Calculated properties

cubic calcium disilicide (space group P4_132) by DFT (PBEsol) => Hill shear modulus 19.48 GPa, VRH Young's modulus 53.28 GPa, elastic constant C11 76.14 GPa, elastic constant C12 62.52 GPa, elastic constant C44 38.02 GPa, VRH Poisson's ratio 0.368
monoclinic Mg5Cd5S2Se8 (space group Cm) by PET-MAD-S 1.6 (machine-learned potential) => Hill shear modulus 16.99 GPa, VRH Young's modulus 45.78 GPa
antifluorite potassium telluride by DFT (PBE) => Hill shear modulus 6.75 GPa, VRH Young's modulus 17.22 GPa, elastic constant C11 22.41 GPa, elastic constant C12 7.95 GPa, elastic constant C44 6.45 GPa
monoclinic Mn-Ta-W-Cr compound MnTa2W2Cr (space group C2/m) by PET-OMat-S (machine-learned potential) => Hill shear modulus 77.69 GPa, VRH Young's modulus 209.7 GPa